{"compound": "CoNiZn2", "space_group": "Fm-3m", "system": "(110) surface, 8.0 Å film", "method": "PET-OMat-S (machine-learned potential)", "specific surface energy [J/m2]": 1.59}
{"compound": "ordered PbSe0.5Te0.5", "space_group": "No. 10", "system": "(110) facet, 11.5 Å film", "method": "WC", "EA [eV]": 3.95}